First-principles data

CaAgPb2 [P4/nmm] / DFT (PBEsol) (remark: doubtful) / density of states within about 0.2 eV of the Fermi level: 0.545 states/eV per atom
Pd2BaSb2 [I4/mmm], [100] axis strained uniaxially by +3.6% / HSEsol / density of states within about 0.2 eV of the Fermi level: 0.361 states/eV per atom
Pt5CoFe [R3m], [0001] axis strained uniaxially by +1% / DFT (PBEsol) / density of states within about 0.2 eV of the Fermi level: 0.999 states/eV per atom / spin polarisation near the Fermi level: -22.63 % / largest spin moment on one atom: 2.927 μB / energy relative to the unstrained cell: 1.203 meV/atom / uniaxial stress, positive in tension: 3.001 GPa
AlCr8 [I4/mmm] / DFT (PBEsol) / density of states within about 0.2 eV of the Fermi level: 0.726 states/eV per atom
IrCoGe2 [P21] / DFT (r2SCAN) / density of states within about 0.2 eV of the Fermi level: 0.340 states/eV per atom
Nb7Ru [Im-3m], +4.5% uniaxial strain along [001], other dimensions held / DFT (PBEsol) / density of states within about 0.2 eV of the Fermi level: 1.080 states/eV per atom / energy relative to the unstrained cell: 30.71 meV/atom / uniaxial stress, positive in tension: 12.39 GPa
Bi2Hg [P-3m1] / mBEEF / density of states within about 0.2 eV of the Fermi level: 0.303 states/eV per atom / mean Fermi velocity: 6.774 10⁵ m/s
Y2CoReCSi2 [Cm], on the lattice of Y2CoMnCSi2 / DFT (PBEsol) / density of states within about 0.2 eV of the Fermi level: 0.442 states/eV per atom